{"formula": "Sr₃PBr₃", "sg": "I4₁32, no. 214", "xc": "r²SCAN+rVV10", "volume per atom [Å^3/atom]": 33.9}
{"formula": "mikasaite (ferric sulfate)", "case": "ion: H, by: interstitial, directions: 3", "xc": "a learned potential (on structures that it relaxed and DFT didn't)", "3D migration barrier of interstitial H (machine-learning potential) [eV]": 0.58}
{"formula": "LiB₄N₄", "sg": "C2/m, no. 12", "case": "(301) surface", "xc": "r²SCAN+rVV10", "surface formation energy [J/m²]": 0.38}
{"formula": "K2LaCo4Ge4", "sg": "I4/mmm", "xc": "r²SCAN+rVV10", "energy above the convex hull of competing phases [meV atom⁻¹]": 106, "electronic DOS g(E_F) [per eV per atom]": 0.38}